First-principles data

Formula, Symmetry, Case, Functional, Remark, Isotropic ¹³C hyperfine coupling a [MHz], Axial ¹³C hyperfine coupling b (A∥ = a + 2b) [MHz], Net spin on the atom (in its Voronoi cell) [electrons]
4H-carborundum, "P63mc, No. 186", "B interstitial defect (B_i), 4H polytype, charge 0, spin 1/2, about Cs symmetry, nucleus: C with 4 Si at 1.88 to 1.91 Å, 2.99 Å from the atom with the most spin", PBEsol on HSE06 geometries, this charge is never the stable one, 13.2, 0.74, 0.009